Calculated properties

wolframite indium tantalate by GLLB-SC => theoretical excess of the least direct gap over the band gap in GLLB-SC 0.12 eV